First-principles data

## SiO₂/Si(001) (model 2), Si dangling bond (backed by three Si, a centre of the Pb family) near the interface, 1.3 Å deep in Si, measured from interface 2
HSE06 results
remark: one site in one model; this method failed its lab check
unrelaxed charge transition level (0 → -1, initial-state geometry) with respect to the valence band top of Si: 1.15 eV
relaxation energy after the vertical transition from charge 0 to -1: 0.43 eV
unrelaxed charge transition level (-1 → 0, initial-state geometry) with respect to the valence band top of Si: 0.24 eV
relaxation energy after the vertical transition from charge -1 to 0: 0.48 eV
total mass-weighted displacement, 0/-1: 3.3 amu^½ Å